DFT results

C6H6 on Mo(110) with 11.4 preadsorbed O atoms per nm², lateral cell area: 1.75 nm²
functional: rev-vdW-DF2
remark: this method missed its lab check on clean surfaces; the layer has a lower arrangement that the search missed; the clean surface's cell may differ in width
change in adsorption energy relative to the clean surface (positive = weaker binding): 1.52 eV